Relaxed structures from a DFT study of an As dangling bond (backed by two Ga) near the interface of Al2O3 on As-terminated GaAs(001)

They can include metastable forms and reference structures, such as a clean host or a free molecule. Learned potentials proposed many of the starting structures, and made any amorphous part.

A reaction's end (Al56As56Ga48H6O79), relaxed in r2SCAN:
245
Lattice="11.3358 0 0 0 11.3358 0 -0.0883 -0.3394 31.3893" pbc="T T T"
As 9.626 3.471 0.052
As 3.63 3.525 0.28
As 1.119 6.532 0.273
As 7.546 7.323 0.31
As 0.872 0.415 0.381
H 0.055 5.479 0.529
As 10.331 10.033 0.562
As 4.859 10.167 0.741
As 6.57 0.6 0.916
Ga 8.586 5.297 1.396
Ga 11.17 2.536 1.625
Ga 2.711 5.286 1.692
Ga 5.387 2.69 1.752
Ga 0.044 8.084 1.81
Ga 5.904 8.197 1.877
Ga 2.76 11.038 1.883
Ga 8.582 10.957 2.078
As 7.077 3.994 2.993
As 4.242 6.76 3.038
As 9.845 6.699 3.115
As 1.32 3.871 3.15
As 1.447 9.503 3.243
As 4.128 1.185 3.278
As 9.942 1.182 3.288
As 7.149 9.558 3.447
Ga 5.655 5.353 4.483
Ga 8.418 2.599 4.562
Ga 11.277 5.319 4.551
Ga 2.877 8.096 4.605
Ga 0.009 10.994 4.622
Ga 2.717 2.568 4.673
Ga 8.555 8.066 4.708
Ga 5.61 11.062 4.652
As 7.056 1.149 6.005
As 4.229 3.982 5.978
As 9.857 3.954 6.014
As 1.4 6.712 5.982
As 7.03 6.709 6.029
As 4.218 9.589 6.021
As 9.941 9.575 6.039
As 1.375 1.083 6.063
Ga 11.27 2.512 7.428
Ga 5.628 2.558 7.404
Ga 2.815 5.353 7.434
Ga 0.025 8.156 7.418
Ga 5.648 8.187 7.425
Ga 8.483 11.025 7.402
Ga 8.457 5.335 7.457
Ga 2.811 11.008 7.456
As 4.243 1.123 8.822
As 1.38 3.924 8.826
As 4.218 6.792 8.844
As 9.902 6.772 8.819
As 7.067 9.613 8.824
As 9.873 1.098 8.851
As 7.035 3.931 8.857
As 1.398 9.576 8.851
Ga 2.818 2.526 10.241
Ga 11.295 5.344 10.238
Ga 5.642 5.387 10.249
Ga 8.492 8.191 10.233
Ga 11.296 10.986 10.242
Ga 5.666 11.056 10.242
Ga 8.449 2.514 10.264
Ga 2.811 8.193 10.284
As 1.404 1.07 11.606
As 4.228 3.983 11.649
As 4.238 9.652 11.645
As 7.077 1.099 11.709
As 9.828 3.98 11.653
As 1.379 6.745 11.663
As 7.08 6.786 11.662
As 9.867 9.592 11.68
Ga 11.26 2.481 12.919
Ga 5.692 8.264 13.021
Ga 5.681 2.609 13.051
Ga 2.809 5.367 13.105
Ga 11.261 8.125 13.061
Ga 2.828 11.051 13.089
Ga 8.436 5.383 13.167
Ga 8.482 11.001 13.157
As 1.315 3.847 14.339
As 9.986 1.103 14.437
As 4.244 1.244 14.431
As 4.3 6.871 14.443
As 1.377 9.537 14.401
As 7.042 3.942 14.61
As 9.872 6.787 14.601
As 7.026 9.58 14.577
Ga 11.194 5.11 15.829
Ga 5.68 -0.121 15.851
Ga 2.706 2.547 15.867
Ga 8.62 2.493 15.923
Ga 2.865 8.275 15.858
Ga 0.092 10.998 15.853
Ga 5.51 5.378 15.965
Ga 8.515 8.257 16.1
As 1.856 6.2 16.904
As 9.584 10.153 17.143
As 3.716 10.267 17.13
As 1.798 0.654 17.323
As 3.61 4.493 17.29
As 7.229 1.062 17.387
H 6.312 2.355 17.391
As 10.162 3.622 17.421
As 7.069 6.683 17.506
H 5.175 1.907 18.076
H 3.729 2.523 18.286
H 1.412 6.426 18.331
O 4.329 1.801 18.59
Al 8.724 5.181 18.583
Al 10.018 9.845 19.432
Al 4.267 10.252 19.506
O 9.742 6.086 19.704
Al 6.391 7.372 19.733
O 10.887 8.328 19.96
O 5.049 8.693 19.998
O 8.224 4.275 20.137
O 5.411 0.179 20.195
O 2.22 7.469 20.237
O 8.396 10.12 20.162
O 2.579 10.321 20.174
O 2.656 1.98 20.398
Al 1.188 9.068 20.397
O 0.055 10.642 20.437
Al 7.247 0.065 20.489
Al 1.452 0.568 20.497
Al 4.444 1.776 20.46
O 5.501 3.269 20.481
O 5.13 6.234 20.469
O 8.215 1.559 20.628
O 0.21 1.946 20.664
O 0.345 4.616 20.654
Al 3.932 7.521 20.706
O 2.838 4.675 20.832
Al 1.543 5.893 20.816
O 7.746 7.716 20.807
Al 7.244 3.059 20.86
Al 9.879 4.731 20.948
Al 9.6 7.398 20.922
Al 1.502 3.251 21.004
Al 4.589 4.682 21.171
Al 9.95 1.633 21.342
Al 7.88 9.163 21.933
O 9.671 3.249 22.111
O 9.726 6.034 22.188
O 9.619 8.859 22.18
O 1.068 9.036 22.175
O 7.237 10.844 22.239
O 1.746 0.565 22.35
O 4.424 1.662 22.3
O 3.759 7.695 22.444
Al 10.935 10.097 22.417
O 10.122 0.366 22.541
O 1.319 6.354 22.534
O 7.007 2.902 22.641
O 1.47 3.427 22.932
O 4.833 4.521 22.886
Al 3.425 0.38 23.015
Al 2.071 7.899 23.034
O 4.137 10.213 22.995
O 6.672 8.453 23.189
Al 4.933 8.773 23.287
Al 5.421 2.588 23.44
Al 8.558 3.039 23.471
Al 1.36 1.776 23.618
Al 1.308 5.047 23.733
Al 7.519 0.196 23.848
Al 9.533 5.916 23.915
O 11.207 10.297 24.218
O 8.643 1.526 24.291
O 6.002 0.915 24.396
O 8.496 4.495 24.406
O 2.784 1.129 24.512
O 8.75 7.369 24.484
Al 10.058 0.38 24.574
O -0.024 1.769 24.648
Al 4.596 5.035 24.616
O 2.757 5.592 24.615
O 8.669 10.385 24.628
O 11.096 5.358 24.671
O 2.06 8.459 24.694
Al 6.731 7.632 24.852
O 4.935 3.292 24.961
O 4.921 8.209 24.96
O 6.282 5.905 25.054
Al 9.12 8.851 25.383
Al 0.781 9.49 25.428
Al 3.487 8.981 25.826
Al 7.502 4.874 25.869
Al 5.605 0.347 26.028
O 4.252 10.569 25.99
Al 2.861 0.529 26.199
O 7.561 8.49 26.291
O 10.732 8.715 26.323
Al -0.017 1.965 26.43
Al 2.731 6.014 26.405
O 1.907 10.337 26.413
O 10.307 0.489 26.534
O 4.148 5.017 26.511
Al 10.819 5.108 26.502
O 8.992 5.612 26.637
Al 4.727 3.361 26.737
O 1.716 1.859 26.835
O 6.995 0.046 26.945
O 4.46 1.497 26.863
O 10.614 3.454 26.985
O 6.552 3.806 26.978
O 1.133 5.598 26.985
O 3.165 7.665 26.988
Al 7.701 8.379 28.016
Al 11.111 8.662 28.139
Al 10.33 0.294 28.302
O 3.748 3.135 28.44
Al 8.835 5.643 28.416
O 7.413 6.713 28.509
Al 1.746 2.354 28.58
O 9.398 8.581 28.643
Al 6.944 0.121 28.663
O 11.209 1.756 28.732
O 10.55 5.499 28.695
O 1.042 7.605 28.707
O 0.194 10.319 28.687
Al 4.445 1.379 28.767
Al 6.812 3.554 28.751
Al 2.96 7.694 28.781
O 8.48 4.006 28.892
Al 1.046 5.725 28.925
O 5.143 -0.255 29.002
O 6.235 1.915 29.01
O 8.8 -0.009 29.137
O 2.665 0.874 29.086
Al 10.549 3.521 29.08
O 2.912 5.883 29.087
O 1.069 3.881 29.162
O 7.096 9.517 29.243
O 4.84 7.773 29.308
O 5.661 4.841 29.413
O 2.946 9.415 29.392
Al 3.903 4.476 29.644
Al 1.753 10.73 29.569
Al 4.766 9.532 29.747
Al 6.101 6.551 29.759
Al 8.788 9.703 29.986
H 6.857 0.427 30.849

A reaction's end (Al56As56Ga48H6O79), relaxed in r2SCAN:
245
Lattice="11.3358 0 0 0 11.3358 0 -0.0883 -0.3394 31.3893" pbc="T T T"
As 9.658 3.454 0.056
As 3.656 3.537 0.275
As 1.161 6.539 0.284
As 7.559 7.3 0.315
As 0.906 0.409 0.378
H 0.096 5.485 0.537
As 10.368 10.03 0.571
As 4.885 10.161 0.725
As 6.594 0.597 0.914
Ga 8.609 5.285 1.386
Ga 11.205 2.529 1.624
Ga 5.408 2.693 1.738
Ga 2.744 5.289 1.693
Ga 0.075 8.08 1.816
Ga 5.925 8.191 1.867
Ga 2.789 11.032 1.876
Ga 8.607 10.958 2.071
As 7.099 3.989 2.993
As 4.264 6.765 3.044
As 1.348 3.872 3.149
As 9.864 6.697 3.113
As 1.471 9.508 3.249
As 4.153 1.185 3.272
As 9.966 1.181 3.286
As 7.169 9.557 3.438
Ga 11.298 5.32 4.541
Ga 5.678 5.354 4.476
Ga 8.44 2.597 4.555
Ga 2.898 8.098 4.604
Ga 0.028 10.997 4.619
Ga 5.633 11.061 4.64
Ga 2.741 2.568 4.665
Ga 8.573 8.068 4.699
As 7.078 1.147 6
As 4.247 3.986 5.976
As 9.874 3.958 6.008
As 1.416 6.715 5.979
As 7.045 6.716 6.026
As 4.237 9.596 6.017
As 9.953 9.582 6.036
As 1.392 1.092 6.061
Ga 11.287 2.523 7.42
Ga 5.648 2.558 7.386
Ga 8.472 5.34 7.443
Ga 2.829 5.359 7.429
Ga 0.038 8.163 7.403
Ga 5.661 8.192 7.418
Ga 2.827 11.015 7.443
Ga 8.498 11.03 7.404
As 4.255 1.135 8.809
As 1.389 3.939 8.831
As 7.05 3.932 8.842
As 4.227 6.803 8.844
As 9.912 6.785 8.806
As 1.408 9.586 8.835
As 7.071 9.62 8.828
As 9.892 1.113 8.85
Ga 2.837 2.539 10.227
Ga 5.65 5.378 10.225
Ga 11.301 5.372 10.231
Ga 8.498 8.191 10.22
Ga -0.017 11.001 10.228
Ga 5.661 11.067 10.234
Ga 8.468 2.534 10.256
Ga 2.808 8.207 10.274
As 1.439 1.076 11.6
As 4.225 4.004 11.646
As 7.094 6.761 11.641
As 4.218 9.671 11.646
As 7.077 1.121 11.685
As 9.841 4.011 11.655
As 1.377 6.772 11.669
As 9.88 9.604 11.654
Ga -0.014 2.532 12.876
Ga 5.656 8.213 12.946
Ga 5.686 2.629 13.029
Ga 2.798 5.386 13.106
Ga 11.257 8.159 13.063
Ga 8.486 11.012 13.099
Ga 2.834 11.075 13.132
Ga 8.439 5.391 13.193
As 9.969 1.181 14.339
As 1.341 3.858 14.36
As 4.267 6.907 14.437
As 4.283 1.279 14.456
As 1.321 9.587 14.457
As 6.992 9.555 14.451
As 7.001 3.962 14.621
As 9.882 6.828 14.623
Ga 0.068 -0.14 15.812
Ga 11.201 5.123 15.842
Ga 5.72 11.158 15.791
Ga 8.614 2.518 15.875
Ga 2.78 2.612 15.921
Ga 2.842 8.313 15.882
Ga 5.449 5.409 15.973
Ga 8.379 8.251 16.021
As 1.884 6.194 16.903
As 9.43 10.278 17.1
As 3.73 10.366 17.128
As 7.584 0.658 17.193
As 1.824 0.749 17.325
As 10.123 3.628 17.403
As 3.629 4.476 17.377
As 7.034 6.699 17.488
H 6.561 3.109 17.759
H 6.028 3.484 18.133
H 1.402 6.44 18.305
Al 8.635 5.127 18.606
H 6.558 1.162 18.983
Al 9.87 9.944 19.462
Al 3.915 10.219 19.55
O 9.65 6.055 19.698
Al 6.252 7.448 19.672
O 10.671 8.365 19.803
O 4.867 8.727 19.895
O 2.175 10.172 19.886
O 6.269 1.26 19.974
O 8.162 4.193 20.136
O 8.254 10.113 20.142
O 2.71 2.051 20.238
O 2.051 7.43 20.184
O 5.015 6.295 20.326
Al 0.955 8.978 20.326
Al 1.446 0.556 20.407
O 5.357 3.41 20.538
O 11.178 10.688 20.478
Al 4.437 1.806 20.646
O 0.301 1.968 20.628
O 0.299 4.596 20.617
Al 3.784 7.52 20.607
Al 7.567 0.224 20.723
O 8.567 1.624 20.671
Al 7.123 2.918 20.747
O 4.24 0.014 20.819
O 2.802 4.728 20.845
Al 1.465 5.871 20.836
O 7.614 7.736 20.768
Al 1.564 3.273 20.942
Al 9.461 7.394 20.871
Al 9.832 4.711 20.959
Al 4.555 4.818 21.232
Al 10.137 1.706 21.45
Al 7.779 9.137 21.945
O 9.525 8.871 22.12
O 0.933 8.974 22.102
O 1.8 0.525 22.224
O 9.779 3.313 22.202
O 9.653 6.06 22.154
O 3.647 7.785 22.331
O 7.277 10.882 22.326
O 4.409 1.811 22.443
Al 10.867 10.095 22.397
O 1.261 6.328 22.541
O 10.165 0.402 22.622
O 7.007 2.766 22.598
Al 3.533 0.253 22.702
O 1.526 3.388 22.88
O 4.862 5.08 22.883
Al 1.985 7.893 22.991
O 6.635 8.451 23.208
Al 4.872 8.672 23.299
Al 8.559 3.029 23.442
O 4.103 10.152 23.361
Al 1.508 1.718 23.559
Al 5.558 2.336 23.604
Al 1.324 4.992 23.71
Al 9.524 5.897 23.886
Al 7.621 0.179 23.959
O 11.218 10.24 24.189
O 8.701 1.549 24.338
O 2.881 1.026 24.414
O 8.474 4.484 24.387
O 6.084 0.839 24.493
O 8.779 7.363 24.485
Al 10.153 0.387 24.576
O 0.11 1.729 24.609
Al 4.647 5.13 24.603
O 11.089 5.306 24.624
O 2.721 5.547 24.632
O 2.027 8.382 24.66
O 8.742 10.373 24.68
O 5.032 3.369 24.881
Al 6.733 7.621 24.884
O 4.888 8.073 24.958
O 6.347 5.919 25.159
Al 9.156 8.822 25.406
Al 0.796 9.443 25.394
Al 3.481 8.966 25.781
Al 7.546 4.854 25.889
Al 5.655 0.26 26.119
Al 2.924 0.48 26.1
O 4.322 10.49 26.134
O 7.587 8.486 26.307
O 10.764 8.695 26.33
O 1.956 10.296 26.326
Al 0.088 1.956 26.377
Al 10.851 5.062 26.431
Al 2.724 5.998 26.383
O 10.394 0.498 26.518
O 4.159 5.011 26.496
Al 4.773 3.364 26.678
O 9.059 5.571 26.652
O 4.53 1.5 26.819
O 1.804 1.814 26.814
O 7.088 0.021 26.979
O 10.699 3.423 26.964
O 6.583 3.773 26.973
O 1.118 5.605 26.986
O 3.147 7.654 26.966
Al 7.748 8.369 28.034
Al 11.159 8.658 28.133
Al 10.398 0.308 28.287
O 3.789 3.115 28.418
Al 8.89 5.604 28.435
O 7.478 6.698 28.524
Al 1.819 2.34 28.556
O 9.45 8.58 28.646
Al 7.008 0.116 28.695
Al 4.491 1.367 28.733
Al 6.836 3.537 28.744
O 1.068 7.594 28.722
O 0.252 10.318 28.668
O -0.049 1.749 28.754
O 10.583 5.448 28.801
Al 2.987 7.686 28.754
O 8.501 3.974 28.894
Al 1.072 5.715 28.914
O 5.196 -0.268 28.986
O 6.273 1.897 29.021
O 8.875 0.002 29.142
O 2.726 0.867 29.101
Al 10.633 3.506 29.106
O 2.94 5.88 29.075
O 1.149 3.869 29.156
O 4.887 7.769 29.279
O 7.166 9.519 29.268
O 5.687 4.831 29.398
O 2.98 9.404 29.382
Al 3.926 4.466 29.613
Al 1.801 10.73 29.56
Al 6.135 6.536 29.742
Al 4.793 9.524 29.723
Al 8.863 9.716 29.974
H 6.89 0.427 30.85

A reaction's end (Al56As56Ga48H6O79), relaxed in r2SCAN:
245
Lattice="11.3358 0 0 0 11.3358 0 -0.0883 -0.3394 31.3893" pbc="T T T"
As 9.628 3.469 0.054
As 3.632 3.523 0.28
As 1.121 6.53 0.273
As 7.548 7.321 0.311
As 0.874 0.413 0.381
H 0.057 5.477 0.529
As 10.333 10.031 0.562
As 4.861 10.164 0.741
As 6.572 0.598 0.917
Ga 8.589 5.295 1.397
Ga 11.172 2.534 1.626
Ga 2.713 5.284 1.693
Ga 5.389 2.688 1.752
Ga 0.046 8.082 1.81
Ga 5.906 8.195 1.877
Ga 2.762 11.036 1.883
Ga 8.584 10.955 2.079
As 7.08 3.992 2.993
As 4.244 6.758 3.038
As 9.848 6.697 3.116
As 1.322 3.869 3.151
As 1.449 9.501 3.244
As 4.131 1.183 3.279
As 9.944 1.179 3.289
As 7.151 9.556 3.448
Ga 5.658 5.351 4.484
Ga 8.42 2.597 4.563
Ga 11.279 5.317 4.552
Ga 2.88 8.094 4.606
Ga 0.011 10.992 4.622
Ga 2.72 2.566 4.674
Ga 8.558 8.064 4.708
Ga 5.613 11.06 4.653
As 7.059 1.147 6.006
As 4.232 3.979 5.979
As 9.859 3.951 6.015
As 1.402 6.71 5.982
As 7.033 6.707 6.03
As 4.221 9.587 6.021
As 9.944 9.572 6.04
As 1.378 1.081 6.064
Ga 11.273 2.509 7.428
Ga 5.631 2.555 7.404
Ga 2.817 5.35 7.435
Ga 0.028 8.154 7.419
Ga 5.651 8.184 7.426
Ga 8.486 11.023 7.403
Ga 8.46 5.332 7.458
Ga 2.813 11.005 7.457
As 4.246 1.12 8.823
As 1.383 3.921 8.827
As 4.221 6.789 8.844
As 9.905 6.77 8.82
As 7.07 9.61 8.825
As 9.876 1.095 8.852
As 7.037 3.928 8.858
As 1.401 9.574 8.851
Ga 2.821 2.523 10.242
Ga 11.298 5.341 10.239
Ga 5.645 5.385 10.25
Ga 8.495 8.188 10.234
Ga 11.299 10.984 10.243
Ga 5.669 11.054 10.243
Ga 8.451 2.512 10.265
Ga 2.814 8.19 10.285
As 1.407 1.068 11.607
As 4.23 3.98 11.65
As 4.241 9.649 11.645
As 7.08 1.097 11.709
As 9.831 3.977 11.653
As 1.382 6.742 11.663
As 7.083 6.783 11.662
As 9.87 9.59 11.68
Ga 11.263 2.479 12.919
Ga 5.695 8.261 13.022
Ga 5.684 2.606 13.052
Ga 2.812 5.364 13.105
Ga 11.264 8.123 13.061
Ga 2.831 11.048 13.089
Ga 8.439 5.38 13.168
Ga 8.485 10.998 13.158
As 1.317 3.845 14.34
As 9.989 1.101 14.437
As 4.247 1.241 14.432
As 4.302 6.868 14.443
As 1.38 9.534 14.402
As 7.045 3.939 14.611
As 9.875 6.784 14.602
As 7.029 9.577 14.578
Ga 11.196 5.107 15.83
Ga 5.683 -0.124 15.853
Ga 2.708 2.544 15.868
Ga 8.622 2.49 15.924
Ga 2.868 8.272 15.858
Ga 0.095 10.995 15.853
Ga 5.513 5.375 15.965
Ga 8.518 8.254 16.1
As 1.859 6.197 16.904
As 9.586 10.15 17.144
As 3.719 10.264 17.131
As 1.801 0.651 17.324
As 3.613 4.49 17.29
As 7.233 1.057 17.389
H 6.315 2.35 17.394
As 10.164 3.619 17.422
As 7.071 6.681 17.506
H 5.177 1.906 18.077
H 3.732 2.521 18.287
H 1.417 6.423 18.331
O 4.33 1.798 18.591
Al 8.725 5.179 18.584
Al 10.02 9.843 19.433
Al 4.268 10.249 19.507
O 9.743 6.084 19.704
Al 6.393 7.37 19.734
O 10.888 8.326 19.96
O 5.051 8.691 19.999
O 8.226 4.273 20.138
O 5.412 0.177 20.196
O 2.221 7.467 20.237
O 8.398 10.118 20.162
O 2.58 10.319 20.175
O 2.658 1.979 20.398
Al 1.189 9.067 20.398
O 0.056 10.64 20.438
Al 7.249 0.063 20.489
Al 1.453 0.566 20.498
Al 4.445 1.774 20.461
O 5.502 3.267 20.482
O 5.132 6.232 20.47
O 8.216 1.557 20.629
O 0.212 1.944 20.664
O 0.347 4.614 20.654
Al 3.933 7.519 20.707
O 2.839 4.673 20.833
Al 1.544 5.891 20.817
O 7.748 7.714 20.808
Al 7.246 3.058 20.861
Al 9.88 4.729 20.949
Al 9.601 7.396 20.922
Al 1.504 3.249 21.005
Al 4.591 4.68 21.171
Al 9.951 1.631 21.343
Al 7.882 9.161 21.934
O 9.673 3.248 22.111
O 9.727 6.032 22.189
O 9.62 8.857 22.18
O 1.069 9.034 22.175
O 7.238 10.842 22.239
O 4.425 1.661 22.3
O 1.748 0.563 22.35
O 3.76 7.693 22.445
Al 10.937 10.095 22.417
O 10.124 0.364 22.542
O 1.321 6.352 22.534
O 7.008 2.901 22.642
O 1.471 3.425 22.933
O 4.835 4.52 22.887
Al 3.426 0.378 23.016
Al 2.072 7.897 23.035
O 4.138 10.211 22.996
O 6.673 8.451 23.19
Al 4.934 8.771 23.288
Al 5.422 2.586 23.441
Al 8.56 3.037 23.472
Al 1.362 1.775 23.618
Al 1.309 5.045 23.733
Al 7.52 0.194 23.848
Al 9.535 5.914 23.915
O 11.208 10.294 24.218
O 8.644 1.524 24.291
O 6.003 0.913 24.396
O 8.498 4.493 24.407
O 2.785 1.127 24.513
O 8.752 7.367 24.484
Al 10.06 0.378 24.574
O -0.023 1.767 24.648
Al 4.598 5.033 24.617
O 2.758 5.59 24.616
O 8.67 10.383 24.628
O 11.098 5.356 24.67
O 2.062 8.457 24.694
Al 6.732 7.631 24.852
O 4.936 3.29 24.962
O 4.922 8.206 24.961
O 6.283 5.903 25.055
Al 9.121 8.85 25.383
Al 0.782 9.488 25.429
Al 3.489 8.979 25.826
Al 7.504 4.872 25.87
Al 5.606 0.345 26.028
O 4.254 10.566 25.99
Al 2.862 0.527 26.2
O 7.563 8.488 26.292
O 10.734 8.713 26.323
Al -0.016 1.963 26.43
Al 2.732 6.011 26.405
O 1.909 10.335 26.413
O 10.309 0.487 26.534
O 4.149 5.016 26.512
Al 10.821 5.106 26.5
O 8.994 5.61 26.639
Al 4.728 3.359 26.737
O 1.717 1.857 26.835
O 6.996 0.044 26.945
O 4.461 1.495 26.863
O 10.615 3.452 26.984
O 6.553 3.804 26.978
O 1.134 5.597 26.985
O 3.166 7.663 26.989
Al 7.702 8.376 28.016
Al 11.113 8.66 28.139
Al 10.331 0.292 28.303
O 3.751 3.133 28.44
Al 8.837 5.641 28.417
O 7.415 6.71 28.509
Al 1.745 2.351 28.58
O 9.399 8.579 28.643
Al 6.946 0.119 28.663
O 11.21 1.754 28.733
O 10.552 5.497 28.699
O 1.044 7.603 28.708
O 0.196 10.317 28.687
Al 4.446 1.378 28.767
Al 6.813 3.552 28.752
Al 2.962 7.692 28.781
O 8.482 4.003 28.892
Al 1.047 5.723 28.926
O 5.144 -0.257 29.002
O 6.237 1.912 29.011
O 8.801 -0.011 29.137
O 2.666 0.872 29.086
Al 10.55 3.519 29.082
O 2.913 5.881 29.087
O 1.07 3.879 29.163
O 7.097 9.514 29.244
O 4.842 7.77 29.308
O 5.663 4.839 29.414
O 2.948 9.413 29.391
Al 3.904 4.474 29.644
Al 1.755 10.728 29.569
Al 4.768 9.53 29.747
Al 6.103 6.549 29.759
Al 8.789 9.701 29.986
H 6.859 0.424 30.849

A reaction's end (Al56As56Ga48H6O79), relaxed in r2SCAN:
245
Lattice="11.3358 0 0 0 11.3358 0 -0.0883 -0.3394 31.3893" pbc="T T T"
As 9.634 3.465 0.048
As 3.647 3.532 0.27
As 1.129 6.528 0.282
As 7.545 7.296 0.331
As 0.881 0.402 0.393
H 0.059 5.471 0.502
As 10.335 10.02 0.561
As 4.86 10.147 0.741
As 6.566 0.582 0.934
Ga 8.574 5.264 1.4
Ga 11.162 2.506 1.624
Ga 2.702 5.26 1.699
Ga 5.377 2.669 1.76
Ga 0.035 8.055 1.818
Ga 5.892 8.163 1.876
Ga 2.758 11.006 1.891
Ga 8.575 10.924 2.082
As 7.07 3.956 3.007
As 4.231 6.725 3.048
As 9.834 6.662 3.121
As 1.312 3.833 3.152
As 9.933 1.148 3.292
As 4.121 1.152 3.287
As 1.436 9.47 3.251
As 7.138 9.52 3.449
Ga 5.638 5.307 4.49
Ga 8.402 2.547 4.571
Ga 11.261 5.272 4.552
Ga 2.857 8.047 4.611
Ga -0.011 10.951 4.625
Ga 2.699 2.522 4.678
Ga 8.535 8.02 4.711
Ga 5.597 11.013 4.656
As 7.045 1.088 6.017
As 4.213 3.927 5.988
As 9.843 3.899 6.019
As 1.384 6.655 5.991
As 7.012 6.658 6.035
As 4.202 9.534 6.024
As 9.922 9.524 6.045
As 1.359 1.031 6.068
Ga 11.248 2.45 7.432
Ga 5.606 2.487 7.405
Ga 2.792 5.287 7.446
Ga -0.001 8.094 7.418
Ga 5.62 8.12 7.431
Ga 8.461 10.958 7.422
Ga 8.433 5.271 7.455
Ga 2.787 10.943 7.454
As 4.217 1.049 8.823
As 1.357 3.85 8.84
As 9.877 6.705 8.818
As 7.034 9.537 8.84
As 9.861 1.031 8.865
As 7.017 3.854 8.854
As 4.199 6.718 8.86
As 1.378 9.505 8.85
Ga 2.793 2.438 10.249
Ga 11.261 5.273 10.237
Ga 8.451 8.097 10.238
Ga 11.283 10.909 10.249
Ga 8.427 2.444 10.269
Ga 5.615 5.284 10.251
Ga 2.774 8.113 10.288
Ga 5.621 10.974 10.251
As 1.401 0.972 11.634
As 7.037 1.028 11.695
As 4.198 3.885 11.662
As 9.805 3.911 11.668
As 1.347 6.656 11.668
As 7.065 6.653 11.672
As 9.838 9.505 11.661
As 4.191 9.562 11.663
Ga 11.266 2.424 12.905
Ga 11.208 8.029 13.045
Ga 5.628 8.106 12.981
Ga 5.65 2.514 13.072
Ga 2.766 5.26 13.108
Ga 8.44 10.914 13.108
Ga 8.407 5.266 13.231
Ga 2.806 10.951 13.157
As 9.897 1.083 14.37
As 1.306 3.741 14.377
As 4.242 6.749 14.442
As 1.28 9.424 14.427
As 4.278 1.126 14.491
As 6.974 9.455 14.47
As 9.868 6.698 14.64
As 6.985 3.824 14.675
Ga -0.017 11.013 15.748
Ga 2.73 2.437 15.898
Ga 11.178 4.987 15.885
Ga 2.785 8.119 15.855
Ga 5.677 10.988 15.879
Ga 8.533 2.332 15.997
Ga 5.427 5.27 16.007
Ga 8.371 8.14 16.019
As 1.863 6.025 16.967
As 3.656 10.057 17.09
As 9.418 10.137 17.117
As 1.739 0.506 17.241
As 7.533 0.459 17.381
As 3.607 4.295 17.39
As 10.065 3.543 17.464
As 7.008 6.657 17.51
H 6.757 3.006 17.877
H 6.181 3.418 18.119
H 3.531 1.393 18.288
H 1.419 6.298 18.39
Al 8.703 5.21 18.6
O 4.306 1.077 18.776
Al 4.352 10.576 19.419
Al 10.046 9.964 19.46
O 9.758 6.149 19.664
Al 6.398 7.52 19.716
O 10.917 8.439 19.89
O 5.093 8.86 19.926
O 8.229 4.357 20.175
O 2.243 7.596 20.195
O 8.482 10.207 20.228
O 2.637 10.471 20.166
O 5.589 0.217 20.435
Al 4.482 1.803 20.446
O 2.684 2.113 20.398
O 5.134 6.367 20.434
Al 1.248 9.203 20.356
O 0.099 10.754 20.389
Al 1.508 0.681 20.521
O 5.496 3.331 20.451
Al 7.34 0.128 20.619
O 8.273 1.645 20.637
Al 3.963 7.706 20.637
O 0.25 2.048 20.667
O 0.374 4.727 20.65
O 2.862 4.793 20.821
Al 1.58 6.012 20.79
O 7.785 7.813 20.777
Al 7.244 3.115 20.853
Al 9.906 4.808 20.945
Al 9.637 7.478 20.872
Al 1.542 3.368 20.997
Al 4.612 4.79 21.141
Al 10.001 1.724 21.355
Al 7.946 9.204 21.977
O 9.717 3.337 22.126
O 1.113 9.149 22.135
O 9.749 6.124 22.161
O 9.691 8.902 22.178
O 4.427 1.745 22.312
O 7.373 10.883 22.342
O 1.78 0.657 22.36
O 3.792 7.821 22.39
Al 10.977 10.17 22.428
O 10.182 0.445 22.543
O 1.355 6.468 22.514
O 7.032 2.959 22.636
O 1.506 3.526 22.926
O 4.875 4.622 22.861
Al 3.452 0.457 23.029
Al 2.115 8.013 23
O 4.152 10.289 23.113
O 6.708 8.495 23.19
Al 4.972 8.843 23.28
Al 5.448 2.647 23.433
Al 8.587 3.107 23.466
Al 1.408 1.879 23.619
Al 1.344 5.151 23.704
Al 7.576 0.262 23.93
Al 9.562 5.991 23.887
O 11.259 10.367 24.218
O 8.697 1.604 24.307
O 6.043 0.987 24.418
O 8.529 4.569 24.398
O 2.815 1.211 24.527
O 8.784 7.435 24.485
Al 10.12 0.453 24.58
Al 4.627 5.107 24.596
O 11.127 5.438 24.645
O 2.789 5.669 24.602
O 0.024 1.852 24.65
O 2.093 8.527 24.677
O 8.739 10.455 24.687
O 4.956 3.365 24.945
Al 6.757 7.688 24.856
O 4.952 8.257 24.952
O 6.314 5.963 25.062
Al 9.156 8.903 25.407
Al 0.818 9.548 25.426
Al 3.523 9.039 25.81
Al 7.538 4.934 25.868
Al 5.626 0.406 26.038
O 4.282 10.623 26.025
Al 2.887 0.587 26.204
O 7.588 8.538 26.299
O 10.775 8.765 26.323
Al 0.029 2.037 26.43
Al 2.751 6.074 26.389
O 1.932 10.399 26.416
O 10.359 0.562 26.535
O 4.164 5.076 26.507
Al 10.85 5.164 26.464
O 9.034 5.669 26.645
Al 4.751 3.424 26.723
O 1.754 1.921 26.847
O 7.023 0.099 26.946
O 4.491 1.563 26.866
O 10.653 3.522 26.986
O 6.58 3.861 26.97
O 1.15 5.664 26.982
O 3.183 7.724 26.977
Al 7.728 8.423 28.023
Al 11.146 8.714 28.136
Al 10.37 0.36 28.298
O 3.766 3.184 28.444
Al 8.873 5.688 28.425
O 7.449 6.758 28.519
Al 1.785 2.41 28.59
O 9.43 8.634 28.633
Al 6.974 0.178 28.663
O 11.245 1.816 28.745
Al 6.84 3.603 28.743
O 10.576 5.546 28.748
O 1.071 7.657 28.716
O 0.22 10.373 28.688
Al 4.474 1.433 28.77
Al 2.99 7.744 28.77
O 8.508 4.05 28.891
Al 1.07 5.778 28.928
O 5.176 -0.204 29.012
O 6.266 1.964 29.013
O 8.836 0.054 29.128
O 2.694 0.92 29.094
Al 10.584 3.578 29.09
O 2.938 5.937 29.096
O 1.105 3.937 29.169
O 4.878 7.821 29.289
O 7.136 9.568 29.251
O 5.68 4.882 29.404
O 2.977 9.463 29.383
Al 3.923 4.522 29.646
Al 1.782 10.775 29.565
Al 4.792 9.576 29.739
Al 6.124 6.588 29.753
Al 8.832 9.771 29.963
H 6.86 0.416 30.869
